{"compound": "ScPd5Al4", "space_group": "P4/mmm", "system": "Lu substituting for Sc, 1 in 4", "method": "MACE-MPA-0 (machine-learned potential)", "energy of substitution [eV]": -0.05}
{"compound": "La2PtSe", "space_group": "R-3m", "system": "S substituting for Se, 1 in 7", "method": "HSE", "energy of substitution [eV]": -0.10}
{"compound": "NiAs-type AlAs", "space_group": "P63/mmc", "system": "Ge substituting for Al, 1 in 24", "method": "AM05", "remark": "doubtful: it includes the strain energy of another functional's geometry", "energy of substitution [eV]": 0.91}
{"compound": "LaPtAl", "space_group": "Pnma", "system": "Ir substituting for Pt, 1 in 8", "method": "r²SCAN", "energy of substitution [eV]": 0.57}